## Hf(HI)NI adsorbed on Hf/N-terminated HfN(100)
rev-vdW-DF2 results
remark: the program warned about an electronic state
Hf–N bond length in the adsorbate: 1.87 angstrom